Simulation summary

crystal  case  method  remark  result
a-In-Zn-O (cation ratio In:Zn = 2:1)  O atom (of those within 4 Å) whose 1s level changes most at an O vacancy holding one H (charge -1; with two electrons trapped on metals)  HSE06 ΔSCF on r²SCAN geometries  not checked against measurements; a learned potential made the glass; most sites may ionize in a larger cell; some sites aren't minima in HSE06; some sites include a lasting rearrangement of the glass; most sites are probably less stable than at charge +1  scatter (1σ) of the core-level O 1s binding-energy shift (over 22 sites) 0.42 eV
symmetric Σ5 [001] tilt grain boundary on the (210) plane of CsCl-type NiAl containing Mn in place of Al  2.73 solutes per nm² of boundary  r2SCAN meta-GGA  -  shortest Mn-Ni distance 2.49 Å; shortest Mn-Al distance 2.86 Å; Bader charge of the Mn solute 0.57 e; expansion normal to the boundary, relative to the clean one 0.00 Å; magnetic moment of the Mn solute 3.74 μB